Crystal, Theory, Result
"As-doped a-Ti0.50(Si,Ge)0.50/Si0.5Ge0.5 contact sample 7 (dopant on Si site 1, plane 3, coordination: 3 Ge + 1 Si)", "PET-MAD (a learned potential, unrelaxed)", E_seg relative to the bulk -0.188 eV
"B for Si in the film (site 2, with 4 Ti and 4 Si as neighbours) at a contact of amorphous Ti0.50Si0.50 on Si, sample 3", "r²SCAN (VASP, relaxed)", E_seg relative to the bulk -0.193 eV; ΦBn shift 0.0595 eV; volume expansion caused by the dopant -5.38 Å^3
"phosphorus dopant replacing silicon at site 1 of atomic plane 5 (coordinated by 4 Si) at the interface between silicon and amorphous Ti0.50Si0.50, sample 14", "r²SCAN (VASP, relaxed)", E_seg relative to the bulk -0.33 eV; ΦBn shift -0.718 eV; volume expansion caused by the dopant -1.74 Å^3
"S for Si in plane 4 (site 1, with 4 Si as neighbours) at a contact of amorphous Ti0.50Si0.50 on Si, wide sample 9", "r²SCAN (VASP, relaxed)", E_seg relative to the bulk -0.404 eV; ΦBn shift -0.449 eV; volume expansion caused by the dopant -0.956 Å^3
"In-doped a-Ti0.33(Si,Ge)0.67/Si0.5Ge0.5 contact (sample 3, dopant on Ge site 3 in plane 1, next to 2 Ti, 1 Ge and 2 Si)", "r²SCAN (VASP, relaxed, spin orbit: False)", E_seg relative to the bulk -1.17 eV; ΦBn shift 0.288 eV; volume expansion caused by the dopant 4.98 Å^3
"Se for Ge in the film (site 12, with 4 Ti and 2 Ge as neighbours) at a contact of amorphous Ti0.50(Si,Ge)0.50 on Si0.5Ge0.5, wide sample 7", HSE06 with spin–orbit coupling, E_seg relative to the bulk -2.39 eV; ΦBn shift -0.0831 eV
"Sb substituting for Si in atomic layer 2 of the interface between amorphous Ti0.50Si0.50 and Si (site 4, coordinated by 3 Ti and 3 Si, sample 14)", "r²SCAN (VASP, relaxed, spin orbit: False)", E_seg relative to the bulk -0.709 eV; ΦBn shift -0.0542 eV; volume expansion caused by the dopant 13.5 Å^3
"indium dopant replacing silicon at site 1 of atomic plane 3 (coordinated by 4 Si) at the interface between silicon and amorphous Ti0.50Si0.50, sample 3", "r²SCAN (our DFT code, unrelaxed)", E_seg relative to the bulk -1.13 eV; ΦBn shift 0.331 eV
"arsenic dopant replacing silicon at site 1 of atomic plane 4 (coordinated by 4 Si) at the interface between silicon and amorphous Ti0.50Si0.50, sample 11", HSE06 with spin–orbit coupling, E_seg relative to the bulk -0.117 eV; ΦBn shift -0.439 eV
"aluminum dopant replacing silicon at site 1 of atomic plane 4 (coordinated by 4 Si) at the interface between silicon and amorphous Mo0.33Si0.67, sample 3", "r²SCAN (VASP, relaxed)", E_seg relative to the bulk 0.107 eV; ΦBn shift 0.395 eV; volume expansion caused by the dopant -0.0741 Å^3
"tin incorporated interstitially in an amorphous Ti0.50Si0.50 film contacting Si (site 1 of sample 23, with 4 titanium and 5 silicon neighbors)", "r²SCAN (VASP, relaxed)", E_seg relative to the bulk -0.309 eV; ΦBn shift -0.251 eV; volume expansion caused by the dopant 18.0 Å^3
"arsenic dopant replacing silicon at site 3 of atomic plane 3 (coordinated by 4 Si) at the interface between silicon and amorphous Co0.50Si0.50, sample 2", "r²SCAN (VASP, relaxed, force limit: 0.01)", E_seg relative to the bulk -0.715 eV; ΦBn shift -0.582 eV; volume expansion caused by the dopant 2.58 Å^3
"sample 17 of the Si0.5Ge0.5/amorphous Ti0.50(Si,Ge)0.50 junction with Ge replaced by S at site 1 of the film (neighbour shell of 3 Ge and 1 Si)", "r²SCAN (VASP, relaxed)", E_seg relative to the bulk -1.64 eV; ΦBn shift -0.340 eV; volume expansion caused by the dopant 13.8 Å^3
"Ga-doped a-Ti0.50(Si,Ge)0.50/Si0.5Ge0.5 contact sample 14 (dopant on Si site 1, plane 4, coordination: 2 Ge + 2 Si)", "r²SCAN (VASP, relaxed, force limit: 0.01)", E_seg relative to the bulk -0.269 eV; ΦBn shift 0.646 eV; volume expansion caused by the dopant 0.953 Å^3
"B_Ge in the film at the a-Ti0.50Ge0.50/Ge interface (sample 1, site 6, neighbors: 7 Ti, 1 Ge)", "r²SCAN (VASP, relaxed)", E_seg relative to the bulk -0.0119 eV; ΦBn shift 0.0134 eV; volume expansion caused by the dopant -12.2 Å^3
"Se_Si in the film at the a-Ti0.50Si0.50/Si interface (sample 23, site 11, neighbors: 6 Ti, 3 Si)", "PET-MAD (a learned potential, unrelaxed)", E_seg relative to the bulk -0.597 eV
"P_Si at the a-Ti0.62(Si,Ge)0.38/Si0.5Ge0.5 contact (sample 1, plane 1, site 3, neighbors: 2 Ti, 1 Ge, 2 Si)", "r²SCAN (VASP, relaxed, force limit: 0.01)", E_seg relative to the bulk -1.22 eV; ΦBn shift -0.188 eV; volume expansion caused by the dopant -1.87 Å^3
"Sn for Si in plane 2 (site 1, with 3 Ge and 1 Si as neighbours) at a contact of amorphous Ti0.50(Si,Ge)0.50 on Si0.5Ge0.5, wide sample 1", HSE06 with spin–orbit coupling, E_seg relative to the bulk -0.0539 eV; ΦBn shift -0.021 eV
"P_Si at the a-Ni0.50(Si,Ge)0.50/Si0.5Ge0.5 contact (sample 3, plane 1, site 3, neighbors: 3 Ni, 2 Ge, 1 Si)", "PET-MAD (a learned potential, unrelaxed)", E_seg relative to the bulk -0.485 eV
"tin dopant replacing silicon at site 3 of atomic plane 3 (coordinated by 4 Si) at the interface between silicon and amorphous Y0.33Si0.67, sample 4", "r²SCAN (VASP, relaxed)", E_seg relative to the bulk -0.0683 eV; ΦBn shift 0.0405 eV; volume expansion caused by the dopant 7.27 Å^3
"P for Si in plane 2 (site 4, with 4 Si as neighbours) at a contact of amorphous Pt0.50Si0.50 on Si, sample 2", "r²SCAN (VASP, unrelaxed)", E_seg relative to the bulk -0.818 eV; ΦBn shift -0.465 eV
"sample 1 of the contact of amorphous Ti0.33(Si,Ge)0.67 on Si0.5Ge0.5 with Ge replaced by Sb at plane 2, site 3 (1 Ge and 3 Si neighbours)", "r²SCAN (VASP, relaxed)", E_seg relative to the bulk -0.622 eV; ΦBn shift -0.599 eV; volume expansion caused by the dopant 7.81 Å^3
"Al dopant occupying void site 1, surrounded by 1 Ti, 2 Ge and 1 Si atoms, in the film of amorphous-Ti0.50(Si,Ge)0.50-on-Si0.5Ge0.5 contact sample 11", "r²SCAN (VASP, relaxed)", E_seg relative to the bulk 0.0457 eV; ΦBn shift -0.0973 eV; volume expansion caused by the dopant 0.677 Å^3
"Al replacing Si in atomic plane 1 of the interface between amorphous Ti0.50Si0.50 and Si (site 5, coordinated to 1 Ti and 4 Si, wide sample 6)", HSE06 with spin–orbit coupling, E_seg relative to the bulk -1.30 eV; ΦBn shift 0.0862 eV
"sulfur dopant replacing germanium at site 2 of atomic plane 2 (coordinated by 4 Ge) at the interface between germanium and amorphous Ti0.50Ge0.50, sample 1", "r²SCAN (VASP, relaxed)", E_seg relative to the bulk -0.982 eV; ΦBn shift -0.408 eV; volume expansion caused by the dopant 5.69 Å^3
"C replacing Si in atomic plane 1 of the interface between amorphous Ti0.50Si0.50 and Si (site 1, coordinated to 1 Ti and 4 Si, wide sample 10)", "r²SCAN (VASP, relaxed)", E_seg relative to the bulk -0.405 eV; ΦBn shift 0.0235 eV; volume expansion caused by the dopant -11.3 Å^3